Simulation summary

According to r²SCAN, monoclinic CrO4W in P2/c has a largest local moment of 2.66 μ_B, a magnetisation μ0M of 0.73 T, an abs(P(EF)) of 100 % and an energy advantage of parallel spin alignment over the best alternative arrangement of 23.4 meV per magnetic atom.
At the r2SCAN+rVV10 level, trigonal BeCO3 in P3_121 shows a magnetic moment of 0.00 Bohr magnetons per atom.